DFT results

Crystal, Symmetry, Functional, Remark, Result
PbBaTeO₆, P312, DFT-r2SCAN, -, "r2SCAN-BTE κl ∥ a at room temperature 4.42 W/m·K; r2SCAN lattice thermal conductivity κL in the b direction at room temperature from the phonon Boltzmann equation 4.42 W/m·K; lattice thermal conductivity κL in the c direction at room temperature from the phonon BTE with the r2SCAN functional 2.74 W/m·K; phonon mean free path at which the normalized cumulative κL reaches 0.5 (BTE with r2SCAN, T = 300 K) 28.2 nm; r2SCAN-BTE orientationally averaged lattice thermal conductivity at room temperature in the isotopically pure limit 3.88 W/m·K; τ_4ph⁻¹/τ_tot⁻¹ for heat-carrying modes (r2SCAN-BTE, T = 300 K) 6.5 %"
Be₄CdTe₅, I4̄m2, DFT-r2SCAN, -, "r2SCAN-BTE κl ∥ a at room temperature 13.77 W/m·K; r2SCAN lattice thermal conductivity κL in the b direction at room temperature from the phonon Boltzmann equation 13.77 W/m·K; lattice thermal conductivity κL in the c direction at room temperature from the phonon BTE with the r2SCAN functional 5.27 W/m·K; phonon mean free path at which the normalized cumulative κL reaches 0.5 (BTE with r2SCAN, T = 300 K) 55.3 nm; r2SCAN-BTE orientationally averaged lattice thermal conductivity at room temperature in the isotopically pure limit 11.94 W/m·K; τ_4ph⁻¹/τ_tot⁻¹ for heat-carrying modes (r2SCAN-BTE, T = 300 K) 10.1 %"
Ba₃Si₂As₄, C2/c, DFT-r2SCAN, -, "r2SCAN-BTE κl ∥ a at room temperature 1.17 W/m·K; r2SCAN lattice thermal conductivity κL in the b direction at room temperature from the phonon Boltzmann equation 1.01 W/m·K; lattice thermal conductivity κL in the c direction at room temperature from the phonon BTE with the r2SCAN functional 1.05 W/m·K; phonon mean free path at which the normalized cumulative κL reaches 0.5 (BTE with r2SCAN, T = 300 K) 19.6 nm; r2SCAN-BTE orientationally averaged lattice thermal conductivity at room temperature in the isotopically pure limit 1.15 W/m·K; τ_4ph⁻¹/τ_tot⁻¹ for heat-carrying modes (r2SCAN-BTE, T = 300 K) 13.1 %"
chalcopyrite CdSiAs₂, I4̄2d, r2SCAN+rVV10, -, "r2SCAN-BTE κl ∥ a at room temperature 7.68 W/m·K; r2SCAN lattice thermal conductivity κL in the b direction at room temperature from the phonon Boltzmann equation 7.68 W/m·K; lattice thermal conductivity κL in the c direction at room temperature from the phonon BTE with the r2SCAN functional 6.83 W/m·K; phonon mean free path at which the normalized cumulative κL reaches 0.5 (BTE with r2SCAN, T = 300 K) 198.1 nm; r2SCAN-BTE orientationally averaged lattice thermal conductivity at room temperature in the isotopically pure limit 7.50 W/m·K; τ_4ph⁻¹/τ_tot⁻¹ for heat-carrying modes (r2SCAN-BTE, T = 300 K) 15.7 %"
wurtzite-derived BeSiN₂, -, DFT-r2SCAN, -, "r2SCAN-BTE κl ∥ a at room temperature 146.84 W/m·K; r2SCAN lattice thermal conductivity κL in the b direction at room temperature from the phonon Boltzmann equation 140.96 W/m·K; lattice thermal conductivity κL in the c direction at room temperature from the phonon BTE with the r2SCAN functional 145.78 W/m·K; phonon mean free path at which the normalized cumulative κL reaches 0.5 (BTE with r2SCAN, T = 300 K) 192.4 nm; r2SCAN-BTE orientationally averaged lattice thermal conductivity at room temperature in the isotopically pure limit 149.89 W/m·K; τ_4ph⁻¹/τ_tot⁻¹ for heat-carrying modes (r2SCAN-BTE, T = 300 K) 1.8 %"
PdBa₄O₆, R3̄c, DFT-r2SCAN, -, "r2SCAN-BTE κl ∥ a at room temperature 2.65 W/m·K; r2SCAN lattice thermal conductivity κL in the b direction at room temperature from the phonon Boltzmann equation 2.65 W/m·K; lattice thermal conductivity κL in the c direction at room temperature from the phonon BTE with the r2SCAN functional 3.25 W/m·K; phonon mean free path at which the normalized cumulative κL reaches 0.5 (BTE with r2SCAN, T = 300 K) 20.1 nm; r2SCAN-BTE orientationally averaged lattice thermal conductivity at room temperature in the isotopically pure limit 2.86 W/m·K; τ_4ph⁻¹/τ_tot⁻¹ for heat-carrying modes (r2SCAN-BTE, T = 300 K) 5.7 %"
Li2VF4, Imma, DFT-r2SCAN, without scattering by spins, r2SCAN-BTE κl ∥ a at room temperature 4.44 W/m·K; r2SCAN lattice thermal conductivity κL in the b direction at room temperature from the phonon Boltzmann equation 6.77 W/m·K; lattice thermal conductivity κL in the c direction at room temperature from the phonon BTE with the r2SCAN functional 5.16 W/m·K; r2SCAN-BTE orientationally averaged lattice thermal conductivity at room temperature in the isotopically pure limit 5.47 W/m·K; maximum directional lattice thermal conductivity at room temperature from the Boltzmann transport equation with r2SCAN 6.77 W/m·K
Zr₃Ca₂O₈, C2/m, DFT-r2SCAN, -, "r2SCAN-BTE κl ∥ a at room temperature 5.02 W/m·K; r2SCAN lattice thermal conductivity κL in the b direction at room temperature from the phonon Boltzmann equation 6.61 W/m·K; lattice thermal conductivity κL in the c direction at room temperature from the phonon BTE with the r2SCAN functional 7.72 W/m·K; phonon mean free path at which the normalized cumulative κL reaches 0.5 (BTE with r2SCAN, T = 300 K) 45.3 nm; r2SCAN-BTE orientationally averaged lattice thermal conductivity at room temperature in the isotopically pure limit 6.42 W/m·K; τ_4ph⁻¹/τ_tot⁻¹ for heat-carrying modes (r2SCAN-BTE, T = 300 K) 4.2 %"
Ga₃YN₄, Cm, DFT-r2SCAN, -, "r2SCAN-BTE κl ∥ a at room temperature 20.72 W/m·K; r2SCAN lattice thermal conductivity κL in the b direction at room temperature from the phonon Boltzmann equation 35.36 W/m·K; lattice thermal conductivity κL in the c direction at room temperature from the phonon BTE with the r2SCAN functional 17.77 W/m·K; phonon mean free path at which the normalized cumulative κL reaches 0.5 (BTE with r2SCAN, T = 300 K) 54.8 nm; r2SCAN-BTE orientationally averaged lattice thermal conductivity at room temperature in the isotopically pure limit 24.72 W/m·K; τ_4ph⁻¹/τ_tot⁻¹ for heat-carrying modes (r2SCAN-BTE, T = 300 K) 3.0 %"
ThRu2P2, Pnma, DFT-r2SCAN, -, "r2SCAN-BTE κl ∥ a at room temperature 8.32 W/m·K; r2SCAN lattice thermal conductivity κL in the b direction at room temperature from the phonon Boltzmann equation 10.95 W/m·K; lattice thermal conductivity κL in the c direction at room temperature from the phonon BTE with the r2SCAN functional 7.30 W/m·K; phonon mean free path at which the normalized cumulative κL reaches 0.5 (BTE with r2SCAN, T = 300 K) 83.6 nm; r2SCAN-BTE orientationally averaged lattice thermal conductivity at room temperature in the isotopically pure limit 8.97 W/m·K; τ_4ph⁻¹/τ_tot⁻¹ for heat-carrying modes (r2SCAN-BTE, T = 300 K) 1.9 %"
YBO₃, Cmcm, DFT-r2SCAN, -, "r2SCAN-BTE κl ∥ a at room temperature 6.48 W/m·K; r2SCAN lattice thermal conductivity κL in the b direction at room temperature from the phonon Boltzmann equation 7.20 W/m·K; lattice thermal conductivity κL in the c direction at room temperature from the phonon BTE with the r2SCAN functional 9.91 W/m·K; phonon mean free path at which the normalized cumulative κL reaches 0.5 (BTE with r2SCAN, T = 300 K) 66.5 nm; r2SCAN-BTE orientationally averaged lattice thermal conductivity at room temperature in the isotopically pure limit 7.89 W/m·K; τ_4ph⁻¹/τ_tot⁻¹ for heat-carrying modes (r2SCAN-BTE, T = 300 K) 4.1 %"
CaSr₅O₆, C2/m, DFT-r2SCAN, -, "r2SCAN-BTE κl ∥ a at room temperature 6.83 W/m·K; r2SCAN lattice thermal conductivity κL in the b direction at room temperature from the phonon Boltzmann equation 6.72 W/m·K; lattice thermal conductivity κL in the c direction at room temperature from the phonon BTE with the r2SCAN functional 6.60 W/m·K; phonon mean free path at which the normalized cumulative κL reaches 0.5 (BTE with r2SCAN, T = 300 K) 59.0 nm; r2SCAN-BTE orientationally averaged lattice thermal conductivity at room temperature in the isotopically pure limit 6.63 W/m·K; τ_4ph⁻¹/τ_tot⁻¹ for heat-carrying modes (r2SCAN-BTE, T = 300 K) 7.7 %"